{"formula": "CrMoW2N4", "sg": "Cm", "xc": "PBEsol", "cell parameter a [Å]": 7.399, "lattice parameter b [Å]": 2.828, "lattice parameter c [Å]": 7.387}
{"formula": "beta-ditantalum nitride", "xc": "PBEsol", "cell parameter a [Å]": 5.261, "lattice parameter c [Å]": 4.917, "calculated density [g/cc]": 15.89, "mean nearest-neighbour (NN) spacing [Å]": 2.137, "average distance from N to its 6 nearest neighbors [Å]": 2.144, "experiment": "a = 5.255, c = 4.919 Å (trigonal); Ta2N (hexagonal): density = 15.78 g/cm³"}
{"formula": "GaInPAs", "sg": "R3m", "xc": "PBE", "cell parameter a [Å]": 4.135, "lattice parameter c [Å]": 40.68, "calculated density [g/cc]": 4.805, "mean nearest-neighbour (NN) spacing [Å]": 2.513, "shortest interatomic distance d_min [Å]": 2.478}
{"formula": "ZnAuP3", "sg": "C2/m", "case": "aluminum on the zinc site, dopant: Al, 25%", "xc": "PBEsol", "cell parameter a [Å]": 6.007, "lattice parameter b [Å]": 14.74, "lattice parameter c [Å]": 4.620, "mean dopant-site bond length (CN = 6) [Å]": 2.634, "relative change in mean atomic volume [%]": -0.213}
{"formula": "Y3ScIn4Al4N12", "sg": "P3m1", "case": "O substituting for N (site 4 of 6), 1 in 12", "xc": "PBEsol", "cell parameter a [Å]": 6.372, "lattice parameter c [Å]": 7.821, "mean dopant-site bond length (CN = 6) [Å]": 2.338, "relative change in mean atomic volume [%]": -0.281}
{"formula": "Zr2NbN3", "sg": "P-3m1", "xc": "r²SCAN", "cell parameter a [Å]": 6.404, "lattice parameter c [Å]": 7.832}
{"formula": "Cu2SrO2", "sg": "I4_1/amd", "xc": "PBE", "cell parameter a [Å]": 5.536, "lattice parameter c [Å]": 9.830, "experiment": "a = 5.48 Å (single crystal, X-ray diffraction)"}
{"formula": "SnTiS2Se2", "sg": "P3m1", "case": "chlorine on the sulfur site (next to 3 Sn), 1/8 substitution", "xc": "r²SCAN+D3(BJ)", "cell parameter a [Å]": 3.635, "lattice parameter c [Å]": 12.04, "mean dopant-site bond length (CN = 3) [Å]": 2.731, "relative change in mean atomic volume [%]": 0.702}